Co1 Ni1 Si2 in P2₁, no. 4 | PET-OMat-S (machine-learned potential) | V/N: 11 Å³/atom
Cd2 Nb1 Zn1 in P4/mmm, no. 123 | PBEsol | V/N: 18 Å³/atom
C1 Co1 Ir1 Mg1 Ru1 in Pmmm, no. 47, 3 + 3 superlattice | r2SCAN | V/N: 12 Å³/atom
Nb2 Ni1 Pt1 in Pmm2, no. 25, 1 + 1 superlattice | PBEsol | V/N: 15 Å³/atom